Computed values

## clean (111) surface of copper, C atom (bonded to H, N and 2 C; one of 2 alike) of intact adsorbed SiH3(NiPr2), at a coverage of 1.14/nm²
r2SCAN on r2SCAN+rVV10 geometries results
remark: at best metastable, as a reacted form is lower
atoms-in-molecules (AIM) charge on C in the ground state: 0.41 e